Computed values

- zinc-blende gallium(III) arsenide (F-43m, no. 216), platinum replacing gallium (PtGa), charge +1, spin 1, about Cs symmetry, nucleus: As with 4 Ga at 2.45 to 2.46 Å, 6.2 Å from the atom with the most spin, mean of 2 alike, the higher in isotropic coupling's size of 2 such: DD-PBE0 on HSE06 geometries (remark: the ground state is unsure; sensitive to the k-mesh; the isotropic part lacks core polarization) A_iso(⁷⁵As) 23.4 MHz, axial hyperfine interaction parameter b for ⁷⁵As (where A∥ = a + 2b) 4.68 MHz